At the GFN1-xTB (tight binding) level, HfZrTi2S8 (Pm, #6) (-2.4% (001) biaxial strain) (remark: doubtful: it relaxed to a cell whose proportions differ from the given one's by over 8%) shows an average volume per atom of 18.1 Å^3/atom.